{"compound": "D023 MnPd3", "system": "(001) surface plane", "method": "DFT-r2SCAN", "specific surface energy [J m-2]": 1.72}
{"compound": "Ca2LaZn", "space_group": "I4/mmm", "method": "r2SCAN+rVV10", "crystallographic density Dx [g/cm^3]": 3.54, "energy above the convex hull of competing phases [meV atom⁻¹]": 13, "energy of cohesion [eV per atom]": 2.73, "DOS at EF [per eV per atom]": 0.74}